Simulation summary

Formula, Symmetry, Case, Functional, Remark, Result
alpha-aluminium oxide, -, "C substitutional on Al paired with a Zn substitutional on Al (C_{Al}–Zn_{Al}), charge +3, spin 3/2, about C3 symmetry, nucleus: Al with 6 O at 1.81 to 1.98 Å, 1.94 Å from the atom with the most spin, mean of 3 alike", DD-PBE0 on HSE06 geometries, a state with opposed spins is lower; the ground state is unsure, quadrupole coupling constant CQ(²⁷Al) 7.32 MHz; integrated spin magnetization in the atom's Voronoi volume -0.006 electrons
wurtzite AlN, P63mc, "Zr on Al's site next to a vacancy of Al, charge 0, spin 1, about Cs symmetry, nucleus: Al with 4 N at 1.87 to 1.89 Å, 1.87 Å from the atom with the most spin, mean of 2 alike, the lower in isotropic coupling's size of 2 such", HSE06, "the sign means little, as η is near 1", quadrupole coupling constant CQ(²⁷Al) -3.06 MHz; η 0.91